Calculated properties

alpha-aluminium oxide (space group R-3c), cobalt interstitial, q = 0, S = 1/2, approximately C1 symmetry by PBEsol on HSE06 geometries (remark: this charge is never the stable one) => spin population summed over all Al atoms -0.05 electrons, spin population summed over all Co atoms 0.98 electrons, spin population summed over all O atoms 0.07 electrons
wurtzite AlN (space group P63mc), Be on Al's site next to Ti on Al's site, charge -1, spin 1/2, about Cs symmetry by DD-PBE0 on HSE06 geometries => spin population summed over all Al atoms 0.05 electrons, spin population summed over all Be atoms 0.00 electrons, spin population summed over all N atoms 0.07 electrons, spin population summed over all Ti atoms 0.87 electrons